First-principles data

According to TM, orthorhombic MgLaCd in Cmcm, #63 (remark: doubtful: the cell and its end members may not have kept one structure) has an alloy formation enthalpy from the I4/mmm parent compounds MgLa2 and MgCd2 of -145.9 meV/atom.